[PBEsol] hafnium molybdenum oxide HfMoO4 (P21/c, #14): ⟨d⟩ from the Mo site to its 6 NNs = 2.027 angstrom